DFT results

Calculations on triclinic CaGe2O5 ((100) plane strained biaxially by +1%) with HISS yield a calculated E_gap of 5.8 eV.